Compound	Space group	Functional	Remark	Result
ordered CuAlTe1.5Se0.5	C2	HSE	-	formation energy -0.58 eV per atom
ZnPt8	P-3m1	r²SCAN	-	bulk modulus 258 GPa
Al2In2LiSb3Te2	I-4m2	HSE	-	calculated band gap 1.25 eV
Pd6Ca2B	Fm-3m	r²SCAN	-	volume 15.9 Å³ per atom
CuN2AsF6	Pna21	r2SCAN+rVV10	-	net magnetic moment 0.00 μB per atom
2H-TaNaS2	-	r²SCAN	-	volume 17.6 Å³ per atom
Be3HgTe4	P-43m	r2SCAN+rVV10	-	density 6.06 g/cm³; energy above competing phases 57 meV/atom; cohesive energy 3.13 eV/atom
TcSn7Cd8Cu16Te24Se8	Cm	r2SCAN+rVV10	the magnetic order is undecided	largest atomic moment 0.65 μB; magnetisation 0.01 T; lead of parallel spins over the best other order -1 meV per magnetic atom
WTaBC(010)	Cmcm	r²SCAN	on (010), O next to Ta, H to C	energy of H2O's fragments side by side in r2SCAN -0.77 eV
VTiO4	P-421m	r2SCAN+U	-	largest atomic moment 0.82 μB; magnetisation 0.00 T; lead of parallel spins over the best other order -1 meV per magnetic atom
Cr2B	I4/mcm	the RPA on formation and cohesion (on r2SCAN's orbitals)	-	formation energy by the RPA -0.37 eV per atom; cohesive energy by the RPA 4.65 eV per atom
TaSeCl	Pmn21	vdW-DF-cx	-	formation energy -1.07 eV per atom
PrMnNi4	F-43m	r²SCAN	4f moments left out	largest atomic moment 4.23 μB; magnetisation 0.78 T; size of the spin polarisation at Fermi level 71 %; lead of parallel spins over the best other order 34 meV per magnetic atom
Zr4O6(OH)4·H2O	Cc	HSE	-	calculated least direct gap 5.35 eV
Ni2CaO5	P-1	r2SCAN+U+rVV10	-	shear modulus 57 GPa; Young's modulus 150 GPa
Al2PtOsLa2(011)	Pmc21	RPBE	-	adsorption energy of whole N2 in RPBE -0.73 eV